* As dangling bond (backed by one As, one Ga and one In) with added OH near the interface of Al2O3 on As-terminated In0.5Ga0.5As(001), 0.9 Å into the In0.5Ga0.5As from interface 1, the upper As-terminated (001) face of In0.5Ga0.5As against Al2O3: TASK (remark: one site in one model; one charge is only metastable; a lower structure may be missing; the passivant also bonds to other atoms; the passivant doesn't stay bonded at the defect; the defect moves or rebonds away from this site; a nearby site is lower; a lower state of another sort isn't counted; the same calculation in HSE06 missed its lab check) ε(0/-1) − E_VBM, In0.5Ga0.5As -0.51 eV